| formula | space group | case | theory | remark | energy of formation [eV] |
|---|---|---|---|---|---|
| Sr<sub>2</sub>NiCuAs<sub>2</sub> | P-6m2 | neutral carbon interstitial defect, 24-atom supercell, referenced to the pure elements | HSE06 hybrid DFT | doubtful: it includes the strain energy of another functional's geometry | 2.65 |
| Ba<sub>2</sub>MgAl<sub>3</sub>Ge<sub>4</sub> | P-4m2 | neutral vacancy on the aluminum sublattice (4-fold site), 30-atom supercell, referenced to the pure elements | HSE06 hybrid DFT | doubtful: it includes the strain energy of another functional's geometry | -0.39 |
| Ca<sub>2</sub>H<sub>3</sub>Br | P-3m1 | neutral native calcium interstitial, 54-atom supercell, referenced to the pure elements | PBEsol+D3(BJ) | doubtful: it includes the strain energy of another functional's geometry | 3.65 |
| ordered In<sub>0.25</sub>Ga<sub>0.75</sub>N | I-42m | neutral fluorine interstitial defect, 32-atom supercell, referenced to the pure elements | r²SCAN+rVV10+SOC | doubtful: it includes the strain energy of another functional's geometry | 0.70 |